Simulation summary

* amorphous phase of InGaZnO4 (3 K/ps quench), O atom (bonded to 1 In, 1 Ga and 2 Zn; 2.78 Å from the defect) at an O vacancy holding one H (charge -1; as H on metal; the missing O was bonded to 3 Ga; nearest metals Ga at 1.9 Å, Ga at 2.4 Å, Ga at 2.5 Å, Ga at 2.7 Å and Zn at 3.4 Å): HSE06 on r²SCAN geometries (remark: such values missed their lab check; a learned potential made the glass; it may ionize in a larger cell; metals trap two of the electrons, and in HSE06 such forms are almost never as stable as charge +1) ¹⁷O quadrupolar coupling constant C_Q -3.85 MHz